Calculated properties

Within PBEsol, harmonic, NbRuSb (F-43m) (element: Sb) is found to have a 1D u_rms (Sb, 298 K, PBEsol) of 0.064 angstrom. Within DFT-r2SCAN, SmPtSi (I4_1md) is found to have a r.m.s. velocity on the Fermi surface of 4.44 10⁵ m/s.